First-principles data

wz-CdS (P6_3mc) with In substituting on 6.25% of the Cd sites, 1.2×10²¹ cm⁻³, neutral dopants in a periodic supercell, lattice constants fixed at the undoped r2SCAN+rVV10 values, without SOC | HSE06 on r2SCAN geometries (remark: not checked against measurements; unreliable, as the coarse k-mesh may polarize the carriers falsely) | difference in valence band edge energy between spin channels (minority minus majority) 0.016 eV | CBM spin splitting (minority − majority) 0.237 eV